r²SCAN with HSE06's shift predicts that glassy 66.7SiO2-14.7B2O3-12Li2O-6.7Al2O3 (mol%) (remark: a learned potential made the glass) has a calculated Tauc gap energy E_T of 7.32 eV and a real part of the refractive index at 633 nm of 1.491.
r²SCAN with HSE06's shift predicts that amorphous Ge5Se95 (remark: a learned potential made the glass; this method failed a lab check: Tauc gap, between like materials) has a calculated Tauc gap energy E_T of 1.51 eV.
r²SCAN with HSE06's shift gives glassy Ge27In20Se53 (remark: a learned potential made the glass; this method failed a lab check: Tauc gap, between like materials) a calculated Tauc gap energy E_T of 0.892 eV.
r²SCAN with HSE06's shift gives glassy Sb50Si10P8Te32 (remark: a learned potential made the glass; this method failed a lab check: Tauc gap, between like materials) a calculated Tauc gap energy E_T of 0.503 eV.
r²SCAN with HSE06's shift predicts that glassy Ge30P10Se20S40 (remark: a learned potential made the glass; this method failed a lab check: Tauc gap, between like materials) has a calculated Tauc gap energy E_T of 1.87 eV.
r²SCAN with HSE06's shift gives glassy SiO1.66N0.226 (remark: a learned potential made the glass) a calculated Tauc gap energy E_T of 6.49 eV and a real part of the refractive index at 633 nm of 1.543.
r²SCAN with HSE06's shift gives glassy 51.3HfO2-19.2Al2O3-20.5ZrO2-9Ta2O5 (mol%) (remark: a learned potential made the glass) a calculated Tauc gap energy E_T of 5.19 eV and a real part of the refractive index at 633 nm of 2.022.
r²SCAN with HSE06's shift predicts that amorphous Sb28Te72 (remark: a learned potential made the glass; this method failed a lab check: Tauc gap, between like materials) has a calculated Tauc gap energy E_T of 0.582 eV.
r²SCAN with HSE06's shift gives glassy Si22Sb12Se39Te27 (remark: a learned potential made the glass; this method failed a lab check: Tauc gap, between like materials) a calculated Tauc gap energy E_T of 1.36 eV.
r²SCAN with HSE06's shift predicts that glassy 53.8ZrO2-38.7TiO2-7.5La2O3 (mol%) (remark: a learned potential made the glass) has a calculated Tauc gap energy E_T of 4.46 eV and a real part of the refractive index at 633 nm of 2.226.
r²SCAN with HSE06's shift gives glassy Ge35Se65 (remark: a learned potential made the glass; this method failed a lab check: Tauc gap, between like materials) a calculated Tauc gap energy E_T of 1.35 eV.
r²SCAN with HSE06's shift gives glassy 76.8ZnO-8.1Ga2O3-15.1WO3 (mol%) (remark: a learned potential made the glass) a calculated Tauc gap energy E_T of 3.30 eV and a real part of the refractive index at 633 nm of 2.004.
r²SCAN with HSE06's shift predicts that amorphous Si54B36P10 oxide (remark: a learned potential made the glass) has a calculated Tauc gap energy E_T of 7.88 eV and a real part of the refractive index at 633 nm of 1.460.
r²SCAN with HSE06's shift predicts that glassy As29Ge23Se39Te9 (remark: a learned potential made the glass; this method failed a lab check: Tauc gap, between like materials) has a calculated Tauc gap energy E_T of 1.17 eV.
r²SCAN with HSE06's shift gives glassy 25B2O3-38.5MgO-33.3SiO2-3.2P2O5 (mol%) (remark: a learned potential made the glass) a calculated Tauc gap energy E_T of 6.85 eV and a real part of the refractive index at 633 nm of 1.546.
r²SCAN with HSE06's shift predicts that glassy 59.6ZrO2-17Bi2O3-23.4TiO2 (mol%) (remark: a learned potential made the glass) has a calculated Tauc gap energy E_T of 3.87 eV and a real part of the refractive index at 633 nm of 2.297.
r²SCAN with HSE06's shift gives amorphous Hf80La20 oxide (remark: a learned potential made the glass) a calculated Tauc gap energy E_T of 5.44 eV and a real part of the refractive index at 633 nm of 2.089.
r²SCAN with HSE06's shift gives amorphous Si53Ti20Ba15La12 oxide (remark: a learned potential made the glass) a calculated Tauc gap energy E_T of 4.71 eV and a real part of the refractive index at 633 nm of 1.758.
r²SCAN with HSE06's shift gives glassy Si0.95Al0.05O0.407N1.046 (remark: a learned potential made the glass) a calculated Tauc gap energy E_T of 4.95 eV and a real part of the refractive index at 633 nm of 1.895.
r²SCAN with HSE06's shift predicts that glassy Si0.62Al0.38O1.551N0.172 (remark: a learned potential made the glass) has a calculated Tauc gap energy E_T of 6.20 eV and a real part of the refractive index at 633 nm of 1.605.
r²SCAN with HSE06's shift predicts that glassy 95.3TiO2-4.7Nb2O5 (mol%) (remark: a learned potential made the glass) has a calculated Tauc gap energy E_T of 3.99 eV and a real part of the refractive index at 633 nm of 2.420.
r²SCAN with HSE06's shift gives glassy Si0.67Al0.33O1.117N0.479 (remark: a learned potential made the glass) a calculated Tauc gap energy E_T of 5.33 eV and a real part of the refractive index at 633 nm of 1.697.
r²SCAN with HSE06's shift predicts that glassy 35Al2O3-20.8Y2O3-33.3SiO2-10.8B2O3 (mol%) (remark: a learned potential made the glass) has a calculated Tauc gap energy E_T of 6.23 eV and a real part of the refractive index at 633 nm of 1.695.
r²SCAN with HSE06's shift predicts that glassy 71.8HfO2-19.2Lu2O3-9Ta2O5 (mol%) (remark: a learned potential made the glass) has a calculated Tauc gap energy E_T of 5.17 eV and a real part of the refractive index at 633 nm of 2.046.
r²SCAN with HSE06's shift predicts that glassy 27.4B2O3-40.8SiO2-31.8ZnO (mol%) (remark: a learned potential made the glass) has a calculated Tauc gap energy E_T of 5.07 eV and a real part of the refractive index at 633 nm of 1.567.
r²SCAN with HSE06's shift predicts that glassy 66.7PbO-33.3Ta2O5 (mol%) (remark: a learned potential made the glass) has a calculated Tauc gap energy E_T of 3.90 eV and a real part of the refractive index at 633 nm of 2.227.
r²SCAN with HSE06's shift gives glassy 88.3TiO2-11.7Bi2O3 (mol%) (remark: a learned potential made the glass) a calculated Tauc gap energy E_T of 3.66 eV and a real part of the refractive index at 633 nm of 2.493.
r²SCAN with HSE06's shift predicts that glassy 75.9SiO2-14.4CaO-7.2MgO-2.6Al2O3 (mol%) (remark: a learned potential made the glass) has a calculated Tauc gap energy E_T of 6.65 eV and a real part of the refractive index at 633 nm of 1.546.
r²SCAN with HSE06's shift gives glassy 85.1TiO2-11.5Nb2O5-3.4Ta2O5 (mol%) (remark: a learned potential made the glass) a calculated Tauc gap energy E_T of 4.02 eV and a real part of the refractive index at 633 nm of 2.395.
r²SCAN with HSE06's shift gives glassy 29B2O3-38.7SiO2-32.3CaO (mol%) (remark: a learned potential made the glass) a calculated Tauc gap energy E_T of 6.84 eV and a real part of the refractive index at 633 nm of 1.574.
r²SCAN with HSE06's shift predicts that amorphous Si52B48 oxide (remark: a learned potential made the glass) has a calculated Tauc gap energy E_T of 8.29 eV and a real part of the refractive index at 633 nm of 1.464.
r²SCAN with HSE06's shift gives glassy 72TiO2-14.3Bi2O3-8WO3-5.7ZrO2 (mol%) (remark: a learned potential made the glass) a calculated Tauc gap energy E_T of 3.83 eV and a real part of the refractive index at 633 nm of 2.367.